Calculated properties

We ran HSE06 (partly with r²SCAN force constants) + T-matrix and Boltzmann transport on V_Zn in Ga1 In1 O4 Zn1 (R3m) (ordered model, q = -2, n_def = 1×10²⁰ cm⁻³, without phonon-carrier scattering) (remark: the same calculation in r2SCAN missed its lab check on dopants that give free carriers; the defect's scattering is probably a little low; the real, disordered material conducts heat much less well; a lower structure may have been missed; this charge state may not be the stable one) and found that its mean defect-induced phonon scattering rate at 1.5 THz is 5.3 ns⁻¹.